First-principles data

Formula; Symmetry; Case; Functional; Remark; Result
tetragonal BiOCl; P4/nmm; +4.5% uniaxial strain along [110]; PBE+D3(BJ); -; "energy relative to the unstrained structure 13.95 meV per atom; applied uniaxial stress (σ > 0 for tension) 5.271 GPa"
SiO2; P6422; +1.2% uniaxial strain along [1-100]; PET-OMat-S (machine-learned potential); -; "energy relative to the unstrained structure 0.816 meV per atom; applied uniaxial stress (σ > 0 for tension) 1.554 GPa"
orthorhombic AlIn6As4Sb3; Imm2, #44; biaxially strained by +0.5% in the (001) plane; PBE+D3(BJ); -; "energy relative to the unstrained structure 0.313 meV per atom; average in-plane stress (σ_xx + σ_yy)/2 (tensile > 0) 0.326 GPa"
Ta2O5; Cmmm; -2.4% uniaxial strain along [001]; DFT (PBE); -; "energy relative to the unstrained structure 18.77 meV per atom; applied uniaxial stress (σ > 0 for tension) -17.42 GPa"
monoclinic Sn2CuAg5; Pm, #6; +2.25% shear deformation between [001] and [010]; PET-OMat-S (machine-learned potential); -; "energy relative to the unstrained structure 0.486 meV per atom; tangential stress 0.386 GPa"
tetragonal C3Si; P-4m2, #115; biaxially strained by +2% in the (001) plane; rSCAN; -; "energy relative to the unstrained structure 12.01 meV per atom; average in-plane stress (σ_xx + σ_yy)/2 (tensile > 0) 11.80 GPa"
orthorhombic RuSr2O2S2; Imm2, #44; biaxially strained by +2% in the (001) plane; SevenNet-l3i5 (machine-learned potential); -; "energy relative to the unstrained structure 6.575 meV per atom; average in-plane stress (σ_xx + σ_yy)/2 (tensile > 0) 2.542 GPa"
Ti2ZrNbGe2Si6; C222; +1.6% biaxial strain in the (010) plane, other dimensions held; r2SCAN meta-GGA; doubtful; energy relative to the unstrained structure 7.498 meV per atom
LiSbSe2; I41/amd; +0.75% biaxial strain in the (100) plane; PET-OMat-S+D3(BJ) (machine-learned potential); -; "energy relative to the unstrained structure 0.891 meV per atom; average in-plane stress (σ_xx + σ_yy)/2 (tensile > 0) 0.853 GPa"
trigonal Zn2CdS3; P3m1, #156; [11-20] axis strained by +3%, remaining dimensions unchanged; DFT (PBE); -; "energy relative to the unstrained structure 4.888 meV per atom; applied uniaxial stress (σ > 0 for tension) 2.708 GPa"
orthorhombic PTO; Amm2, #38; biaxially strained by +0.75% in the (001) plane; SevenNet-l3i5 (machine-learned potential); -; "energy relative to the unstrained structure 1.243 meV per atom; average in-plane stress (σ_xx + σ_yy)/2 (tensile > 0) 2.009 GPa"
monoclinic Cd2SSe; Cm, #8; +1% (100) biaxial strain, out-of-plane dimension fixed; Stillinger-Weber (force field); -; "energy relative to the unstrained structure 2.214 meV per atom; average in-plane stress (σ_xx + σ_yy)/2 (tensile > 0) 1.331 GPa"
monoclinic Al2In4N4AsP; Cm, #8; +3% strain applied along the [010] axis; r2SCAN meta-GGA; -; "energy relative to the unstrained structure 6.505 meV per atom; applied uniaxial stress (σ > 0 for tension) 4.082 GPa"
monoclinic Mo4S7Se; Cm, #8; biaxially strained by +1.6% in the (100) plane; PBE+D3(BJ); -; "energy relative to the unstrained structure 6.990 meV per atom; average in-plane stress (σ_xx + σ_yy)/2 (tensile > 0) 4.123 GPa"
rock-salt TiN; Fm-3m; +1% biaxial strain in the (110) plane; PET-OMAD-S (machine-learned potential); -; "energy relative to the unstrained structure 3.151 meV per atom; average in-plane stress (σ_xx + σ_yy)/2 (tensile > 0) 5.383 GPa"
InBr; Cmcm; +2% uniaxial strain along [100]; rev-vdW-DF2; -; "energy relative to the unstrained structure 0.501 meV per atom; applied uniaxial stress (σ > 0 for tension) 0.277 GPa"
CuAu-ordered Ga2SbAs; -; biaxially strained by -1.6% in the (110) plane; DFT-LDA; -; "energy relative to the unstrained structure 4.086 meV per atom; average in-plane stress (σ_xx + σ_yy)/2 (tensile > 0) -1.700 GPa"
monoclinic Al2PAs; Cm, #8; -0.5% strain applied along the [100] axis; MACE-MPA-0+D3(BJ) (machine-learned potential); -; "energy relative to the unstrained structure 0.223 meV per atom; applied uniaxial stress (σ > 0 for tension) -0.671 GPa"
trigonal Al2Ta5TiC4; P3m1, #156; -1.6% strain applied along the [11-20] axis; PET-MAD-S 1.6 (machine-learned potential); -; "energy relative to the unstrained structure 2.644 meV per atom; applied uniaxial stress (σ > 0 for tension) -3.884 GPa"
C15 TaV2; Fd-3m; -4.5% biaxial strain in the (001) plane, other dimensions held; SevenNet-0 (machine-learned potential); -; "energy relative to the unstrained structure 95.92 meV per atom; average in-plane stress (σ_xx + σ_yy)/2 (tensile > 0) -24.42 GPa"
Mg4SeTe3; Cm; +1.5% biaxial strain in the (001) plane; DFT (PBEsol); -; "energy relative to the unstrained structure 1.665 meV per atom; average in-plane stress (σ_xx + σ_yy)/2 (tensile > 0) 0.642 GPa"
2H-SiGe; -; +1% strain applied along the [1-100] axis; DFT (PBE); -; "energy relative to the unstrained structure 0.989 meV per atom; applied uniaxial stress (σ > 0 for tension) 1.443 GPa"
aluminum nitride; -; two-dimensional (2D) nanosheet, in-plane strain: -0.8%, biaxial; DFT (PBE); -; "energy relative to the unstrained structure 4.023 meV per atom; average in-plane stress (tensile positive) -1.749 N/m"
Sn2Sb2Se5; Cm; -3% uniaxial strain along [100], other dimensions held; r2SCAN meta-GGA; -; "energy relative to the unstrained structure 5.502 meV per atom; applied uniaxial stress (σ > 0 for tension) -2.008 GPa"